{"formula": "ordered Mg₀.₂₅Zn₀.₇₅O", "sg": "Pmn2₁", "case": "inner-shell 2p electrons of Mg atoms, reference: magnesium, in space group 194", "xc": "r²SCAN", "core-level-to-VBM binding energy difference [eV]": 47.88, "XPS chemical shift [eV]": -1.62, "initial-state core-level shift [eV]": -3.75, "relaxation contribution to the binding energy shift [eV]": 2.14}
{"formula": "FeHfF6", "sg": "Immm", "xc": "PBEsol+U", "high-frequency dielectric constant": 2.19, "lattice contribution to the static dielectric constant": 3.90, "refractive index (RI)": 1.48, "linear birefringence": 0.008, "reflectance in the transparent region below the gap": 0.038, "electronic polarisability [Å³ per formula unit]": 9.12}
{"formula": "PbNa₆O₅", "sg": "I4mm", "xc": "r²SCAN", "formation energy relative to the convex hull [meV per atom]": 0.0, "cohesive energy per atom [eV atom⁻¹]": 3.39, "volumetric mass density [g cm⁻³]": 4.30, "spin-orbit-corrected formation energy per atom [eV atom⁻¹]": -1.415}
{"formula": "Zn₃Te₂Se", "sg": "Cc", "case": "electron transport", "xc": "HSE06 with spin–orbit coupling", "highest power factor normalised by the relaxation time at 600 K with a Seebeck coefficient of magnitude no less than 100 microvolts per K [×10¹⁰ W/(m K² s)]": 3.8}
{"formula": "Cu2HgSnSe2S2", "sg": "C2", "case": "electrons", "xc": "r2SCAN with spin–orbit coupling", "remark": "The undoped crystal's own electrons and holes change the coefficient by 10 μV/K or more up to 10¹⁸ per cm³ at 300 K, up to 10¹⁹ at 600 K and up to 10¹⁹ at 900 K, and the second set's often at heavier doping and lower temperature too. Those values hang on the gap, and on giving electrons and holes the same relaxation time. r2SCAN can close a real gap. HSE06 gives these bands a gap of 0.49 eV", "thermoelectric power (TEP) at 900 K with doping of 1e+18 per cubic centimetre [uV/K]": -50, "thermoelectric power (TEP) at 900 K with doping of 1e+19 per cubic centimetre [uV/K]": -68, "thermoelectric power (TEP) at 900 K with doping of 1e+20 per cubic centimetre [uV/K]": -117}
{"formula": "Bi₇O₅F₁₁", "sg": "C2", "case": "electron transport", "xc": "HSE06 with spin–orbit coupling", "maximum S²σ/τ at 300 K [×10¹⁰ W/(m K² s)]": 5.4, "maximum S²σ/τ at 600 K [×10¹⁰ W/(m K² s)]": 9.8, "maximum S²σ/τ at 900 K [×10¹⁰ W/(m K² s)]": 12}
{"formula": "InCdPSe", "sg": "R3m", "xc": "HSE06 with spin–orbit coupling", "900 K thermoelectric power (TEP) without doping [uV/K]": -508}
{"formula": "Ag2CdSnSe2S2", "sg": "Fmm2", "xc": "r2SCAN+rVV10", "percentage change in lattice constant a for a volume change of 1%": 0.39, "percentage b-axis strain at 1% volumetric strain": 0.30, "percent expansion of the c axis for 1% volume expansion": 0.32}
{"formula": "magnesium thioaluminate (MgAl₂S₄)", "sg": "R3̄m", "case": "p-type transport", "xc": "HSE06 with spin–orbit coupling", "maximum S²σ/τ at 300 K [×10¹⁰ W/(m K² s)]": 10, "maximum S²σ/τ at 600 K [×10¹⁰ W/(m K² s)]": 23, "maximum S²σ/τ at 900 K [×10¹⁰ W/(m K² s)]": 36}
{"formula": "ZrCa₂O₄", "sg": "Pbam", "case": "at 600 kelvin", "xc": "r²SCAN", "median mean free path of heat-carrying phonons [nm]": 11, "median v_g (heat carriers) [km s⁻¹]": 3.8, "median relaxation time of heat-carrying phonons [ps]": 2.4}
{"formula": "NiS₃O₉", "sg": "Cc", "xc": "r2SCAN+U", "remark": "without LO-TO splitting", "highest Γ-point phonon frequency [cm^-1]": 1345}
{"formula": "RbGe₃TaO₉", "sg": "P6̄c2", "xc": "r²SCAN", "centre of the most intense infrared absorption band [cm^-1]": 733, "highest infrared intensity among the vibrational modes [km/mol]": 3797, "total IR intensity [km/mol]": 12060, "maximum polar-mode LO frequency ω_LO [cm^-1]": 928}